DFT results

formula, system, functional, remark, result
elementary step RhCl(PF3)2* → RhCl(PF3)* + PF3* on Rh(211) at an O precoverage of 7.9 nm⁻², 1.78 nm² cell, optB88-vdW//rev-vdW-DF2, "the same calculation in rev-vdW-DF2 missed its lab check on clean surfaces' barriers; the surface itself rearranges; the layer rearranges into a higher form than its reference, and a lower one may exist; it may split as it lands; the barrier may be far too high, as the path may not begin at the reactant's lowest pose", activation energy from the adsorbed reactant 0.44 eV
SiICH2CHCH2(ads) → SiCH2CHCH2(ads) + I(ads) on CoSi2(110) with mixed Co/Si termination, -, optB88-vdW//rev-vdW-DF2, the same calculation in rev-vdW-DF2 missed its lab check; the surface itself rearranges, activation energy from the adsorbed reactant 0.62 eV
reaction MoH2Cp2* → MoH2(cyclo[CCHCHCHCH])(Cp)* + H* on Mo(111), -, optB88-vdW//rev-vdW-DF2, "the same calculation in rev-vdW-DF2 missed its lab check; an adsorbate's ring lies on the surface, and has nearly left its metal; it probably has a faster way to split; only an estimate, as no saddle converged; further bonds break past the saddle", activation energy from the adsorbed reactant 1.24 eV
splitting of surface-bound cyclo[C(CH2CO)CHCHCHCH] into the adsorbed fragments cyclo[C(CH2)CHCHCHCH] and CO on iridium (100), -, optB88-vdW//rev-vdW-DF2, the same calculation in rev-vdW-DF2 missed its lab check, activation energy from the adsorbed reactant 0.76 eV
the reaction Ru(cymene)(tmm)* → Ru(cyclo[C(CH(CH3)2)CHCHC(CH2)CHCH])(tmm)* + H* on Ru(0001) precovered with 7.5 O per nm², "1.59 nm² cell, cymene: p-cymene, tmm: trimethylenemethane", r2SCAN+rVV10//rev-vdW-DF2, "the same calculation in rev-vdW-DF2 missed its lab check on clean surfaces' barriers; the barrier may be too high, as the path starts above the reactants' lowest state", "activation energy from the adsorbed reactant 0.65 eV; ΔΔE_TS (covered − clean, each vs. gas phase) 0.67 eV"
reaction Al(CH3)2Cl* → Al(CH3)Cl* + CH3* on Al/Ni-terminated NiAl(110) precovered with 3.0 (EtCp) per nm², 1.64 nm² cell, optB88-vdW//rev-vdW-DF2, the same calculation in rev-vdW-DF2 missed its lab check on clean surfaces' barriers; it may split as it lands, activation energy from the adsorbed reactant 1.60 eV
N(CH3)2* → CH3NCH2* + H* on the Al-terminated Ni2Al3(10-11) surface, -, r2SCAN+rVV10//rev-vdW-DF2, "the same calculation in rev-vdW-DF2 missed its lab check; the barrier may be too low, as DFT didn't follow the whole path", activation energy from the adsorbed reactant 1.13 eV
"SiH3Cl* → SiH3* + Cl* on I-precovered, Si-terminated NbSi2(10-12) (5.2 I/nm²)", 1.53 nm² cell, rev-vdW-DF2, "this method missed its lab check on clean surfaces' barriers; the saddle has no imaginary mode on a rigid slab; the surface itself rearranges; the layer rearranges into a higher form than its reference, and a lower one may exist", activation energy from the adsorbed reactant 0.31 eV; saddle-point energy with respect to the gaseous reactant -0.16 eV
Al(C2H5)2(ads) → Al(C2H5)(ads) + C2H5(ads) on mixed-terminated (Al/Ru) RuAl(110), -, optB88-vdW//rev-vdW-DF2, the same calculation in rev-vdW-DF2 missed its lab check, activation energy from the adsorbed reactant 0.01 eV
the reaction BOC(CH3)(CHC(CH3)(O))* → acac* + B* on Pt(111), acac: acetylacetonate, r2SCAN+rVV10//rev-vdW-DF2, the same calculation in rev-vdW-DF2 missed its lab check, activation energy from the adsorbed reactant 1.76 eV
AlH(CH3)2* dissociation to AlH(CH3)* and CH3* on the Al-terminated Al3Ti(110) surface at a precoverage of 8.6 Br nm⁻², 1.4 nm² cell, rev-vdW-DF2, "this method missed its lab check on clean surfaces' barriers; the surface itself rearranges; the layer rearranges into a lower form than its reference; an adsorbed state may be short-lived; the layer has a lower arrangement that the search missed; the barrier may be far too high, as the path may not begin at the reactant's lowest pose; counts from the reactant's rearranged layer; may include a further rebuilding of the surface; only an estimate, as no saddle converged", activation energy from the adsorbed reactant 1.45 eV
SiF3CH3* decomposition to CH3* and SiF3* over the Si-terminated (210) facet of HfSi (lattice parameters ordered b < c < a), -, rev-vdW-DF2, this method missed its lab check, activation energy from the adsorbed reactant 0.94 eV; saddle-point energy with respect to the gaseous reactant 0.38 eV
reaction CH3CCH* → CH3CC* + H* on Al-terminated D023-ZrAl3(110), -, RPBE//rev-vdW-DF2, -, activation energy from the adsorbed reactant 1.73 eV; saddle-point energy with respect to the gaseous reactant 0.24 eV
CH2CHC* → CHCHC* + H* on Al/Cu-terminated η2-CuAl(001) (axes b < c < a), -, r2SCAN+rVV10//rev-vdW-DF2, the same calculation in rev-vdW-DF2 missed its lab check, activation energy from the adsorbed reactant 1.39 eV
reaction Ni(CH2CHCH2)(Cp)* → Ni(cyclo[CCHCHCHCH])(CH2CHCH2)* + H* on Ni/Si-terminated NiSi(111) precovered with 2.6 H per nm², 1.16 nm² cell, rev-vdW-DF2, "this method missed its lab check on clean surfaces' barriers; the layer rearranges into a higher form than its reference, and a lower one may exist", "activation energy from the adsorbed reactant 0.96 eV; ΔΔE_TS (covered − clean, each vs. gas phase) 0.58 eV"
reaction Hf(CH2)(CH3)Cp2* → Hf(CH3)Cp2* + CH2* on Hf/N-terminated HfN(100), -, RPBE//rev-vdW-DF2, -, activation energy from the adsorbed reactant 1.72 eV